{"compound": "BaGe4O9", "space_group": "P321", "system": "+1.6% biaxial strain in the (11-20) plane, other dimensions held", "method": "GGA-PBEsol", "average in-plane stress (tensile positive) [GPa]": 3.345}